Computed values

When KRbLaBiSe4 (P2/m) is calculated with r²SCAN, the highest zone-centre vibration of the computed cell is 167.3 cm⁻¹ and the energy of mixing from Rb2LaBiSe4 and K2LaBiSe4 in the P2/m structure is 6.419 meV/atom.

We ran r²SCAN on Ge2 Lu1 Mn1 Ni1 (I-4m2, no. 119) (remark: doubtful) and found that its highest zone-centre vibration of the computed cell is 303.4 cm⁻¹ and its energy of mixing from LuMn2Ge2 and LuNi2Ge2 in the I4/mmm structure is -7.685 meV/atom.

We ran PBEsol on cubic BaPbO3 (Pm-3m, no. 221) and found that its highest zone-centre vibration of the computed cell is 654.8 cm⁻¹.

When At2 F1 Y1 (Cm, no. 8) is calculated with HSE06+D3(BJ), the highest zone-centre vibration of the computed cell is 277.0 cm⁻¹.

We ran PET-OMAD-S (machine-learned potential) on Mo1 P2 (P-6m2, no. 187) and found that its highest zone-centre vibration of the computed cell is 535.6 cm⁻¹.

We ran r²SCAN on Ba1 Br4 I4 Sr3 (I4mm, no. 107) and found that its highest zone-centre vibration of the computed cell is 150.2 cm⁻¹.

When Bi2 S1 Se1 Te1 (Cm, no. 8) is calculated with r2SCAN+D3(BJ), the highest zone-centre vibration of the computed cell is 225.0 cm⁻¹ and the energy of mixing from Bi2Se2Te and Bi2S2Te in the R-3m structure is 0.266 meV/atom.

When Ba2 Br2 Te1 (R-3m, no. 166) is calculated with MACE-MPA-0+D3(BJ) (machine-learned potential), the highest zone-centre vibration of the computed cell is 127.4 cm⁻¹.

When Al1 C2 Cs1 O1 S5 (P1, no. 1) is calculated with r²SCAN, the highest zone-centre vibration of the computed cell is 1329 cm⁻¹ and the energy of mixing from CsAlC2O6 and CsAlC2S6 in the R-3 structure is 38.98 meV/atom.

When As1 Bi3 Cd4 K2 Na2 (I4mm, no. 107) is calculated with r²SCAN, the highest zone-centre vibration of the computed cell is 157.0 cm⁻¹ and the energy of mixing from KNaCd2Bi2 and KNaCd2As2 in the P4mm structure is 15.19 meV/atom.

We ran PET-OMAD-S+D3(BJ) (machine-learned potential) on MoWSeS3 (Cm) and found that its highest zone-centre vibration of the computed cell is 450.8 cm⁻¹ and its energy of mixing from MoWSe4 and MoWS4 in the P-6m2 structure is 0.190 meV/atom.

We ran HSE06 on Al1 Ga1 In2 Se6 (P1, no. 1) and found that its highest zone-centre vibration of the computed cell is 406.6 cm⁻¹ and its energy of mixing from InAlSe3 and InGaSe3 in the Cc structure is 0.349 meV/atom.

When Au3 C6 Li1 Na2 (R32, no. 155) is calculated with r²SCAN, the highest zone-centre vibration of the computed cell is 2027 cm⁻¹ and the energy of mixing from LiAuC2 and NaAuC2 in the P-6m2 structure is 1.802 meV/atom.

When Hf2 S8 Ti1 Zr1 (Pm, no. 6) is calculated with HSE06+D3, the highest zone-centre vibration of the computed cell is 367.4 cm⁻¹.

We ran r²SCAN on Cd1 K1 Na1 Te2 (I-4m2, no. 119) and found that its highest zone-centre vibration of the computed cell is 219.7 cm⁻¹.

When Y4Te3Se3S (C2) is calculated with PBEsol, the highest zone-centre vibration of the computed cell is 272.4 cm⁻¹.